Task: estimate the rev-vdW-DF2//r²SCAN+rVV10 result for the reaction HfCp(NMe2)3 → C11H22HfN3* + H* (by C-H scission; HfCp(NMe2)3 = (cyclopentadienyl)tris(dimethylamido)hafnium) at a full inhibitor layer of butanoic acid (bound by nPrCOOH → C4H7O2* + ½ H2; 6.1 per nm²) on Cu (111), bare (A = 1.48 nm² per cell) (remark: not checked against measurements; a surface atom is drawn up, over an unknown barrier; from a constrained structure, not a true saddle; the inhibitors move aside, over an unknown barrier).
Answer: transition-state energy (relative to the separated reactants) 3.09 eV, activation barrier (from the adsorbed state) 3.57 eV and shift of the transition-state energy by the inhibitor (inhibited less uninhibited surface, each at its best site) 3.43 eV

Q: What does optB88-vdW//r²SCAN+rVV10 give for the reaction [C3H7O]* + Hf(NMe2)4 → NMe2* + [C3H7O]Hf(NMe2)3 (Hf(NMe2)4 = tetrakis(dimethylamido)hafnium) at a full inhibitor layer of isopropanol (bound by iPrOH + OH* → C3H7O* + H2O; 5.0 per nm²) on amorphous HfO2 with 6.7 OH per nm² (1.19 nm² cell) (remark: not checked against measurements; from a constrained structure, not a true saddle; one patch of a glass that a learned potential made; the top may be a constrained point on the way into the layer)?
A: The transition-state energy (relative to the separated reactants) is 1.53 eV.

Task: estimate the optB88-vdW//r²SCAN+rVV10 result for the reaction Ru(cymene)(chd) → Ru(cymene)* + chd* (Ru(cymene)(chd) = (1,3-cyclohexadiene)(p-cymene)ruthenium) at a full inhibitor layer of aniline (bound by aniline → C6H6N* + ½ H2; 4.5 per nm²) on bare TiN(100) slab (A = 1.78 nm² per cell) (remark: not checked against measurements; a surface atom is drawn up, over an unknown barrier; from a constrained structure, not a true saddle).
Answer: transition-state energy (relative to the separated reactants) 5.21 eV and activation barrier (from the adsorbed state) 6.04 eV

Task: estimate the rev-vdW-DF2//r²SCAN+rVV10 result for the reaction O-[C5H10F3Si]* + HfCl4 → O-HfCl3* + [C5H10F3Si]Cl at a full inhibitor layer of (dimethylamino)dimethyl(3,3,3-trifluoropropyl)silane (bound by SiMe2(C2H4CF3)(NMe2) + H* → SiC5H10F3* + C2H7N; 2.1 per nm²) on non-crystalline SiO2 with 4.1 surface OH groups per square nanometer (A = 1.45 nm² per cell) (remark: not checked against measurements; one patch of a glass that a learned potential made; the slab has a lower form).
Answer: transition-state energy (relative to the separated reactants) 1.58 eV, activation barrier (from the adsorbed state) 1.99 eV, reaction energy (from the separated reactants to the adsorbed products) 0.02 eV and reaction energy (from the separated reactants to the separated products) 0.60 eV